Formula  Symmetry  Case  Theory  Calculated direct gap Eg,dir [eV]
Li2GaBSe4  I-4  on the lattice of Li2GaBS4  LAK  2.672
CuBi3O6  P2/m  -  hybrid DFT (HSE06)  1.590
Li2BaCaSb2  P-3m1  -  PBE0  2.018
Sc2InYN4  R-3m  -  hybrid DFT (HSE06)  2.683
ZrSi2C3  Imm2  +1.5% uniaxial strain along [010]  DFT (r2SCAN)  0.545
NaRb2TlF6  R-3  -  hybrid DFT (HSE06)  5.676
Ag2Cd2In2TeSe5  P1  -  hybrid DFT (HSE06)  0.764
InAlGa2TeSe3  Cm  -  rVV10  0.282